We ran HSE06 ΔSCF on r2SCAN+rVV10 geometries on a surface Hf atom (bonded to 4 F and 4 O; 2.3 Å below the adsorbate-free surface's top heavy atom) beside intact adsorbed N2H4 on fluorinated (-111) face of monoclinic-phase HfO2 carrying 18.3 fluorine atoms per square nanometer (θ = 0.76 nm⁻²) (remark: its lab check passed, but had no case like this; the surface is metastable, as it has a lower form; a bond of the surface opens; less sure for a transition metal in a compound) and found that its E_B(Hf 4f7/2) − E_B(substrate Hf 4f7/2) is 0.96 eV.